DFT results

| Formula | Space group | System | Method | Remark | Formation energy with Fermi level in mid gap [eV] |
|---|---|---|---|---|---|
| SiSe2 | I-42d | Si-on-Se antisite (Si_Se), at the defect's most favorable μ limit | r2SCAN+rVV10 with HSE06 band edges | - | 2.38 |
| C16H13ClO2S | P-1 | C vacancy (V_C), 2i site, fractional coordinates 0.31, 0.05, 1.02, in equilibrium with the competing phases the host would decompose into | r2SCAN+rVV10 with HSE06 band edges | - | 1.00 |
| BaYCuTe2Se | Cmcm | Zr on Y's site, in the growth that favours it most | r2SCAN+rVV10 with HSE06 band edges | further charges may be stable | 0.28 |
| Ca8SrAs6 | R-3 | C dopant on an As site (C_As), at the defect's most favorable μ limit | r2SCAN+rVV10 with HSE06 band edges | - | 2.44 |
| CdRbCl3 | Pnma | Tm dopant on a Cd site (Tm_Cd), at the defect's most favorable μ limit | r2SCAN+rVV10 with HSE06 band edges | further charges may be stable | -0.48 |
| Cu2ZnSnS4 | Pmn21 | Mg on Cu's site, in the growth that favours it most | r2SCAN with HSE06 band edges | further charges may be stable | 0.53 |
| CdSe | P6_3mc | Se vacancy (V_Se), 2b position, (x, y, z) = (1/3, 2/3, 0.44), growth chemical potentials giving the defect its lowest E_form | r2SCAN+rVV10 with HSE06 band edges | further charges may be stable | 1.19 |
| chalcopyrite GaAgS2 | I-42d | Ag vacancy (V_Ag), at the defect's most favorable μ limit | r2SCAN with HSE06 band edges | - | 0.01 |